DFT results

compound & space group & method & remark & formation energy per atom [eV per atom] \\
\hline
vanadium molybdenum nitride VMoN2 & P-6m2, #187 & DFT (PBE) & - & -0.78 \\
potassium lithium niobium oxide KLi4NbO5 & P-1, #2 & DFT-LDA & - & -2.53 \\
ZrSiN2O & Cc, #9 & DFT-LDA & doubtful: it includes the strain energy of another functional's geometry & -2.09 \\
MoCrS2Se2 & P3m1 & r²SCAN+rVV10 & - & -0.71 \\